First-principles data

r²SCAN+rVV10 on rev-vdW-DF2 geometries run on clean monoclinic HfO2(001), ordered monolayer of the thiol C12H26S (R-SH → RS* + H*, R = dodecyl, H* on a surface anion), surface density 2.53 molecules per nm², 2 in each cell (remark: this kind of calculation missed its lab check; such changes were mostly too negative; includes a rearrangement of the surface) finished: WF shift vs. uncoated substrate (flat-band vacuum-level step) = -0.73 eV
rev-vdW-DF2 run on unmodified copper (100), ordered monolayer of the phosphonic acid C10H6F17O3P (R-PO(OH)2 → RPO3* + H2, R = 1H,1H,2H,2H-perfluorodecyl), surface density 2.25 molecules per nm², 1 in each cell (remark: this kind of calculation missed its lab check; such changes were mostly too negative) finished: coating-induced work function change = 1.41 eV
rev-vdW-DF2 run on clean (0001) facet of α-phase Al2O3, ordered monolayer of the sulfonic acid C10H5F17O3S (R-SO3H → RSO3* + H*, R = 1H,1H,2H,2H-perfluorodecyl, H* on a surface anion), surface density 2.04 molecules per nm², 2 in each cell (remark: this kind of calculation missed its lab check; such changes were mostly too negative; a surface atom has sunk, which raises the work function, and another form may be as low) finished: WF shift vs. uncoated substrate (flat-band vacuum-level step) = 0.74 eV
rev-vdW-DF2 run on unmodified molybdenum (110), ordered monolayer of the thiol C2H6S (R-SH → RS* + ½ H2, R = ethyl), surface density 3.58 molecules per nm², 1 in each cell (remark: this kind of calculation missed its lab check; such changes were mostly too negative) finished: coating-induced work function change = -1.70 eV